Ag$_3$NbS$_2$TeSe (space group Cm, No. 8), -2% biaxial strain parallel to (001) by r2SCAN => longest distance from Te to its first shell of neighbours 2.742 Å, strain normal to the (001) plane 0.897 %
La$_6$Cu$_2$SiGeSe$_{14}$ (space group P3, No. 143) by r²SCAN+D3(BJ) => mean electron effective mass 0.98 electron masses